Crystal  Space group  Case  Functional  Remark  Surface energy γ [J m⁻²]  lab value
SnPbTe2  R-3m  (11-20)-oriented surface, 4.5 Å film  CHGNet 0.3.0 (machine-learned potential)  -  0.12  -
Zr2HfN3  Immm  (001)-oriented surface, 14.4 Å film  vdW-DF-cx  doubtful: it includes the strain energy of another functional's geometry  3.12  -
ZrSiO4  I41/amd  (110) surface, 7.1 Å film  rigid-ion Morse (force field)  -  2.28  -
Au  -  (111)-oriented surface, 16.8 Å film  CHGNet 0.3.0 (machine-learned potential)  -  0.36  Au (Fm-3m): mean surface energy 1.39 J/m² (at melting point)
WMo2Si6  C222  (001) surface, 13.2 Å film  r2SCAN meta-GGA  -  2.05  -
ilmenite-type MgGeO3  R-3  (11-20)-oriented surface, 7.4 Å film  DFT (PBE)  doubtful: it includes the strain energy of another functional's geometry  1.23  -
CoCu2O3  Pmmn  (100)-oriented surface, 3.8 Å film  LDA+U  not the ground state; doubtful: it includes the strain energy of another functional's geometry  1.73  -
IrWO4  Cmmm  (100)-oriented surface, 13.2 Å film  PET-MAD-S 1.6 (machine-learned potential)  -  2.04  -
NbTi3  I4/mmm  (100)-oriented surface, 8.0 Å film  DFT (PBE)  -  1.71  -
ZnK4P2  R-3m  (11-20)-oriented surface, 14.1 Å film  DFT-LDA  doubtful: it includes the strain energy of another functional's geometry  0.36  -
SnO2  P3121  (0001)-oriented surface, 8.5 Å film  DFT (PBE)  -  0.39  -
NiRuSi2  P21  (001)-oriented surface, 13.7 Å film  PET-OMat-S+D3(BJ) (machine-learned potential)  -  2.59  -
Rb2O  R-3m  (11-20) surface, 10.7 Å film  DFT (PBEsol)  doubtful: it includes the strain energy of another functional's geometry  0.27  -
SnPdAg2  P21/m  (010)-oriented surface, 7.0 Å film  DFT (PBEsol)  -  0.95  -
LuHf2Zr  P-6m2  (11-20) surface, 8.1 Å film  MACE-MPA-0 (machine-learned potential)  -  1.44  -
NbTaLi2O6  R-3  (11-20)-oriented surface, 5.2 Å film  DFT (PBE)  doubtful: it includes the strain energy of another functional's geometry  0.78  -